Computed values

Compound	Symmetry	System	Method	Result
Bi₂InNaRb₂	Ibam	-	r²SCAN+rVV10	calculated energy band gap 0.5 eV
BiHgRe₂Nb₂Ti₂	Pmma	-	r²SCAN	volumetric mass density 11.37 g/cc; energy above the lowest-energy combination of other phases 80 meV atom⁻¹; cohesion energy 5.23 eV atom⁻¹; DOS at the Fermi level 0.68 per eV per atom
BaGeSiO₅	P2₁/c	carriers: electrons	HSE06 with spin-orbit coupling where it matters, at 300 K	electron density-of-states effective mass (HSE06) 0.48 mₑ
Al₄Ca₇Ge₆	Cmmm	-	GGA-PBEsol	mean atomic volume 24 Å³/atom